Calculated properties

According to DFT (r2SCAN), amorphous In-Mg-Zn oxide (In:Mg:Zn = 3:1:2) (remark: a learned potential made the glass; not checked against measurements) has a percentage of Zn atoms with coordination number 3 of 3 %, a percentage of Zn atoms with coordination number 4 of 71 %, a percentage of Zn atoms with coordination number 5 of 25 % and a percentage of Zn atoms with coordination number 6 of 1 %.